First-principles data

Formula & Space group & Method & Result \\
\hline
trigonal Ti10Ge7 & P-31m & r²SCAN & formation energy -0.74 eV per atom \\
monoclinic Sc2GeTe4 & C2/m & r²SCAN+rVV10 & density 5.42 g/cm³; energy above competing phases 52 meV/atom; cohesive energy 4.21 eV/atom \\